Calculated properties

When the (311) face of Cr3 Se4 (space group Fd-3m) is calculated with r2SCAN, the specific surface energy is 0.73 J/m². We ran r²SCAN, against HSE06's band edges on Ni_Cu in Al1 Be2 Cu1 S4 (space group I-4) and found that its donor transition level below the conduction band minimum is 2.40 eV, its deepest defect transition level, from the nearer of the VBM and CBM is 1.05 eV, its acceptor transition level relative to the valence band maximum is 2.54 eV, its classical capture barrier is 4.14 eV and its E_peak of the acceptor emission is 2.13 eV. When Al3 Ge3 N1 Na4 O14 (space group P-4) is calculated with r2SCAN, the ΔHf is -2.20 eV per atom. When Mn1 Si1 Sr1 (space group P4/nmm) is calculated with r²SCAN+rVV10, the total magnetic moment per atom is 0.00 Bohr magnetons per atom. When the (301) surface of MgTe (space group P42/mnm) is calculated with r2SCAN (remark: perhaps lowered by a distortion), the specific surface energy is 0.31 J/m². We ran r2SCAN on the (20-21) face of Hf1 Os8 Sc3 (space group P3m1) and found that its specific surface energy is 2.82 J/m². We ran HSE06 on Al1 Sb1 Te1 Zn1 (space group Pca21) and found that its calculated Eg is 2.03 eV. When Fe5Pt4Au (space group P4/nmm) is calculated with r2SCAN, the volumetric mass density is 14.76 g cm⁻³, the energy relative to competing phases is 19 meV/atom, the E_coh per atom is 5.21 eV per atom and the density of states at the Fermi level is 0.59 per eV per atom. We ran r²SCAN+rVV10 on ordered RuTe0.25Se1.75 (space group R3) and found that its G is 101 GPa and its Young's modulus of elasticity is 246 GPa. When As1 Hf5 Sb3 (space group P63/mcm) is calculated with r2SCAN, the calculated Eg is 0.00 eV. We ran HSE06 on Al2 As4 Li2 Si1 (space group Pnma) and found that its calculated Eg is 1.67 eV. We ran r2SCAN on Ti5As4 (space group P63/mcm) and found that its ΔHf is -0.92 eV per atom. When the (0001) face of Hf8 N9 Sc2 Sn2 (space group R-3m) is calculated with RPBE, the adsorption energy of intact O2 (RPBE) is -0.20 eV. We ran r2SCAN on the (110) face of Al2 Hf2 O7 (space group Fd-3m) (remark: perhaps lowered by a distortion) and found that its specific surface energy is 1.24 J/m². When Ba1 Pd1 Se2 (space group Cmcm) is calculated with r²SCANh, the calculated minimum direct energy gap is 1.02 eV, the calculated band gap with SOC is 0.99 eV, the volumetric mass density is 5.80 g cm⁻³ and the energy relative to competing phases is 20 meV/atom. We ran G0W0 from r²SCAN (with r²SCAN's spin-orbit coupling added) on cubic tetraarsenic hexoxide and found that its calculated lowest direct G₀W₀ quasiparticle gap including SOC is 6.67 eV and its calculated Eg,dir − Eg (G0W0+SOC) is 0.06 eV. We ran r²SCAN+rVV10 on Nb3 S4 Se1 (space group P3m1) and found that its volumetric mass density is 5.30 g cm⁻³, its energy relative to competing phases is 89 meV/atom, its E_coh per atom is 5.59 eV per atom and its density of states at the Fermi level is 0.44 per eV per atom. When CsNi10Sn2Te4 (space group P4/mmm) is calculated with r²SCAN+rVV10, the Wulff-averaged surface energy is 0.56 J/m², the Wulff area ratio A_{hkl}/A_total for the dominant form is 59 %, the ECS flatness is 3.1, the degree of elongation of the equilibrium particle shape is 1, the sphericity of the Wulff shape is 0.76 and the 5 nm particle formation energy is -0.181 eV per atom. We ran r2SCAN on Bi1 Mg8 O40 Rh1 Sn14 (space group Pm) and found that its total magnetic moment per atom is 0.00 Bohr magnetons per atom. We ran r²SCAN+U (on a learned potential's structures, which DFT didn't relax again where its forces were small, with any size correction from that potential's own relaxations) on O12 W2 Y5 (space group C2/m) (remark: here with no correction for the supercell's size) and found that its migration barrier Em for 3D O diffusion by the vacancy mechanism is 1.95 eV. We ran r²SCAN+rVV10 on B1 Bi1 Hf7 O32 Si7 (space group Pmm2) and found that its cell volume per atom is 10.6 Å3/atom. When Al2 Mg1 N4 Si1 (space group Pc) is calculated with r²SCAN+rVV10, the total magnetic moment per atom is 0.00 Bohr magnetons per atom. When the (010) surface of BeGeAsP (space group Cc) (slab: large) is calculated with the study of adsorption in HSE06+D4 (starting from r²SCAN's structures), the CO adsorption energy (HSE06+D4) is -0.86 eV. When V_Fe^0 in Fe4 Ni5 Pt3 (space group Pmmm) is calculated with r2SCAN, the M_tot(with vacancy) − M_tot(pristine) is -2.89 μB.